Calculated properties

We ran r²SCAN+rVV10 on the reaction Si-N + NH3 → Si-NH2 + H-N of one molecule with one Si-N bond in hydrogenated amorphous silicon carbonitride (SiCN:H) with 39% H (modelled as Si36N22C28H54) (at one 1.72 Å bond picked as typical, with the attacked Si bonded to 3 N and 1 C, and the leaving N to 1 H and 2 Si at angles of 118° and 128° to the bond, in the product) (remark: the glass is a bond-switching model; other bonds change too) and found that its interatomic distance from the attacked Si center to the leaving-group N is 4.23 Å, its Si···N separation of the attacked centre and the guest molecule's N is 1.79 Å, its separation between the incoming molecule's N and the transferred H is 2.54 Å and its distance d(N–H) between the leaving and transferred atoms is 1.02 Å.